First-principles data

ScInGaAlS<sub>6</sub> (R3, no. 146) | DFT-r2SCAN | elastic-constant Debye temperature T<sub>D</sub>: 358.7 K
IrPbTe<sub>4</sub> (P2/m, no. 10) | rVV10 | elastic-constant Debye temperature T<sub>D</sub>: 176.7 K
K2BaTa2O7 (I4/mmm) | DFT (LDA) | elastic-constant Debye temperature T<sub>D</sub>: 421.6 K
InAg<sub>2</sub>SnBi (C2/m, no. 12) | DFT-PBEsol | elastic-constant Debye temperature T<sub>D</sub>: 132.2 K
zinc metasilicate (Amm2, no. 38), on the lattice of ZnGeO3 | DFT-PBEsol | elastic-constant Debye temperature T<sub>D</sub>: 463.4 K
Mg2Ga2O5 (P63/mmc) | DFT-PBEsol | elastic-constant Debye temperature T<sub>D</sub>: 479.9 K
Zr<sub>4</sub>HfAlN<sub>6</sub> (C2/m, no. 12) | DFT-r2SCAN | elastic-constant Debye temperature T<sub>D</sub>: 537.6 K
Hf<sub>3</sub>Rh (Cmcm, no. 63) | DFT-HSE06 | elastic-constant Debye temperature T<sub>D</sub>: 202.2 K
vanadium diarsenide (I4/mmm, no. 139) | vdW-DF3-opt1 | elastic-constant Debye temperature T<sub>D</sub>: 330.0 K
La<sub>4</sub>In<sub>5</sub>O<sub>13</sub> (Pbam, no. 55) | DFT-r2SCAN | elastic-constant Debye temperature T<sub>D</sub>: 388.1 K
V<sub>2</sub>Al (I4/mmm, no. 139) | SOGGA | elastic-constant Debye temperature T<sub>D</sub>: 606.4 K
FrKMnF<sub>5</sub> (Pmmm, no. 47) | DFT-r2SCAN | elastic-constant Debye temperature T<sub>D</sub>: 197.0 K
WAlO<sub>4</sub> (Cmmm, no. 65) | DFT-PBEsol | elastic-constant Debye temperature T<sub>D</sub>: 667.4 K
LiNi<sub>5</sub> (Cmmm, no. 65) | MACE-MPA-0 (machine-learned potential) | elastic-constant Debye temperature T<sub>D</sub>: 441.7 K
Ta<sub>5</sub>V<sub>3</sub>N<sub>6</sub> (C2/m, no. 12) | DFT-r2SCAN | elastic-constant Debye temperature T<sub>D</sub>: 548.6 K
Ba<sub>2</sub>CrNbO<sub>6</sub> (Fm-3m, no. 225) | DFT-PBEsol (remark: not the ground state) | elastic-constant Debye temperature T<sub>D</sub>: 564.7 K